Compound	Space group	Case	Theory	Remark	Result
B-Nb2O5	C2/c	Sr on Nb's site, with the pure elements as reservoirs	rev-vdW-DF2 with HSE06 band edges	not checked against measurements	defect formation energy E^f for a mid-gap Fermi level 4.58 eV; q minimizing the formation energy E_f(q) at EF = Eg/2 above the VBM -3 e
tetragonal Al2SbAs	P-4m2, #115	In incorporated on the Al sublattice (In_Al), ordered compound, μi set to the pure elements	r²SCAN+rVV10 with HSE06 band edges	not checked against measurements	defect formation energy E^f for a mid-gap Fermi level 0.33 eV; q minimizing the formation energy E_f(q) at EF = Eg/2 above the VBM 0.00 e
tetragonal InAlP2	P-4m2, #115	S incorporated on the P sublattice (S_P), each chemical potential set to the energy per atom of the pure element	DFT-HSE06	not checked against measurements	defect formation energy E^f for a mid-gap Fermi level -0.43 eV; q minimizing the formation energy E_f(q) at EF = Eg/2 above the VBM 1 e; formation energy in the +1 charge state with the Fermi level at the valence band maximum -1.56 eV; formation energy in the -1 charge state with the Fermi level at the valence band maximum 2.78 eV
stibnite antimony trisulfide	Pnma, #62	Ti interstitial defect (Ti_i), each chemical potential set to the energy per atom of the pure element	r²SCAN+rVV10 with HSE06 band edges	a lower state may be missing; not checked against measurements	defect formation energy E^f for a mid-gap Fermi level -1.87 eV; q minimizing the formation energy E_f(q) at EF = Eg/2 above the VBM 4 e